Calculated properties

gaseous MoCpMe(CO)3 | PBE0-D3(BJ) | shortest Mo-C distance (centre to ligand) 1.971 Å | longest Mo-C distance (centre to ligand) 2.376 Å | intrinsic atomic orbital charge on the central Mo 0.58 e | Bader charge on the central Mo 1.39 e